DFT results

Calculations on Zn3Al (P-6m2) with WC yield a lowest zone-center optical phonon frequency (negative if imaginary) of 67.31 1/cm.
With GW (G₀W₀@r2SCAN), we obtain for CdB<sub>2</sub>GeO<sub>6</sub> (R-3, rhombohedral) a calculated direct band gap of 6.398 eV.
With r2SCAN, we obtain for ordered In<sub>0.4</sub>Ga<sub>0.4</sub>Al<sub>0.2</sub>P (I-4m2, tetragonal) a calculated bandgap energy of 1.80 eV.
Calculations on InLiMg<sub>2</sub>Se<sub>4</sub> (Cm, monoclinic) with HSE06 yield a calculated direct band gap of 2.272 eV.
Calculations on moissanite-6H (carborundum) ((0001) in-plane biaxial strain of +1.6%) with MEAM (force field) yield an E<sub>strain</sub> of 9.374 meV atom⁻¹ and an avg. in-plane stress (+ = tension) of 8.872 GPa.
Calculations on ordered Zn<sub>0.25</sub>Mg<sub>0.75</sub>Se<sub>0.25</sub>Te<sub>0.25</sub>S<sub>0.5</sub> (Pmm2, orthorhombic) with HSE06 yield a calculated bandgap energy of 2.42 eV.
With EAM (force field), we obtain for PtTa (Cmcm, orthorhombic) ((010) in-plane biaxial strain of +3%) (remark: without LO-TO splitting) a highest-frequency Γ mode without LO–TO splitting of 146 1/cm.
With r2SCAN, we obtain for cotunnite (plumbous chloride) (Pnma, orthorhombic) (P = 4 GPa) a largest Pb–ligand distance in the first coordination shell of 3.010 angstrom and a volumetric strain of -9.615 %.
Calculations on Ba<sub>2</sub>OTe (P4/nmm, tetragonal) with PBEsol (remark: without LO-TO splitting) yield a highest-frequency Γ mode without LO–TO splitting of 378 1/cm.
With LDA, we obtain for AlCuTi (Imma, orthorhombic) a calculated bandgap energy of 0.00 eV.
Calculations on Cu<sub>2</sub>SiS<sub>3</sub> (Imm2, orthorhombic) (-2.25% (010) biaxial strain, out-of-plane dimension fixed) with r2SCAN yield an E<sub>strain</sub> of 12.05 meV atom⁻¹ and an avg. in-plane stress (+ = tension) of -5.183 GPa.
Calculations on Rh<sub>4</sub>As<sub>4</sub>SO<sub>3</sub> (Cm, monoclinic) with PBEsol (remark: without LO-TO splitting) yield a highest-frequency Γ mode without LO–TO splitting of 561 1/cm.
Calculations on AuHg2GaTe4 (I-42m) with HSE06 yield a volume of 32.5 Å³ per atom.
Calculations on cadmium germanium diphosphide chalcopyrite ((001) in-plane biaxial strain of +0.5%) with HSE06 yield a calculated bandgap energy of 1.63 eV. Measurements on unstrained CdGeP2 (I-42d) find a band gap of 1.8 eV.
With PET-OMat-S (machine-learned potential), we obtain for rhombohedral potassium metaniobate (R3m, rhombohedral) ((11-20) in-plane biaxial strain of -2%) an E<sub>strain</sub> of 7.201 meV atom⁻¹ and an avg. in-plane stress (+ = tension) of -4.123 GPa.
Calculations on AgK<sub>3</sub>Br<sub>3</sub>I (Cm, monoclinic) with HSE06 yield a calculated direct band gap of 4.113 eV, a Hill-averaged shear modulus G<sub>H</sub> of 6.33 GPa, a polycrystalline Young's modulus (Hill) of 16.23 GPa, a Poisson's ratio (Voigt–Reuss–Hill average) of 0.281, a v<sub>L</sub> (polycrystal) of 2.514 km s⁻¹ and a v<sub>t</sub> (polycrystal) of 1.387 km s⁻¹.
Calculations on AlGaHgTe<sub>2</sub>Se<sub>2</sub> (C2, monoclinic) with r2SCAN+D3(BJ) yield a harmonic average of the effective mass of holes over crystal directions of 0.295 m₀ and a highest Γ-point phonon frequency of the simulation cell of 349.7 1/cm.
Calculations on SnIn<sub>4</sub>O<sub>8</sub> (C2/m, monoclinic) (-0.8% uniaxial deformation along [001]) with PBEsol (remark: doubtful: the cell may not be fully relaxed) yield a calculated bandgap energy of 1.08 eV.
Calculations on SnZnCdSe<sub>4</sub> (I-4, tetragonal) with HSE06 yield a calculated direct band gap of 1.794 eV.
With PBEsol, we obtain for ordered Hg<sub>0.375</sub>Zn<sub>0.625</sub>S (P3m1, trigonal) (remark: without LO-TO splitting) a highest-frequency Γ mode without LO–TO splitting of 336 1/cm.
Calculations on AlB5N6 (P3m1) (+0.75% biaxial strain in the (0001) plane) with PBEsol (remark: without LO-TO splitting) yield a highest-frequency Γ mode without LO–TO splitting of 1241 1/cm.
Calculations on Ru<sub>2</sub>CaSiP (I4mm, tetragonal) with PET-OMat-S (machine-learned potential) yield a formation enthalpy of -0.84 eV per atom.
With PBEsol, we obtain for Al<sub>3</sub>RhMg<sub>3</sub>Si<sub>2</sub> (P-62m, hexagonal) a volume of 16.9 Å³ per atom.
With HSE03, we obtain for Cu2ZnSiSe4 (I-42m) a calculated direct band gap of 1.382 eV. As measured, Cu2ZnSiSe4 (wurtz-stannite, Pmn21) has a smallest direct gap of 2.35 eV (300 K).